ordered CdSe0.8S0.2 (P3m1) was studied in r2SCAN+rVV10, where its formation energy equals -0.73 eV/atom.